DFT results

optB88-vdW//rev-vdW-DF2 gives N adatom on Rh(111) precovered with 13.9 F atoms per nm² (lateral cell area: 1.01 nm²) (remark: the same calculation in rev-vdW-DF2 missed its lab check on clean surfaces) a formation energy relative to NH3(g) and H2(g) of 2.12 eV and a change in adsorption energy relative to the clean surface (positive = weaker binding) of 1.76 eV. r2SCAN+rVV10//rev-vdW-DF2 gives CH3CHCHCH2/Ru(0001) (remark: the same calculation in rev-vdW-DF2 missed its lab check) a formation energy relative to CH4(g) and H2(g) of 2.27 eV. DFT-HSE06 gives amorphous indium gallium oxide (1:2 In:Ga) with one O replaced by N (site: O, original neighbors: Ga 1.93 Å, Ga 1.95 Å, Ga 1.97 Å, In 2.15 Å, Fermi level: CBM, reference states: ½N2 and ½O2) (remark: a learned potential made the glass; not checked against measurements, and a related check on crystals missed; one site in one model; may include the glass's own relaxation; includes a lasting rearrangement of the glass) a charged-state formation energy (q = +1) of 5.47 eV. DFT-HSE06 gives Cl on O's site in amorphous InGaZnO4 of low density (5.24 g/cm³) (at an O site originally bonded to Ga at 1.82 Å, In at 2.15 Å, In at 2.19 Å, Fermi level at the conduction band minimum, against ½Cl2 and ½O2) (remark: a learned potential made the glass; not checked against measurements; one site in one model; includes a lasting rearrangement of the glass) a charged-state formation energy (q = -1) of 2.34 eV.